Simulation summary

Task: estimate the DFT (PBEsol) result for LuIn₂ in Cmmm.
Answer: phonon-limited resistivity along the most conductive direction at 300 K 13.18 μΩ-cm, resistivity anisotropy ρ_max/ρ_min 1.76, phonon-limited electrical resistivity at 77 K from the Ziman formula 3.77 μΩ-cm, phonon-limited TCR at 300 K 0.34 % per K, τ_Drude(300 K) 12.2 fs and PBEsol plasma energy 4.67 eV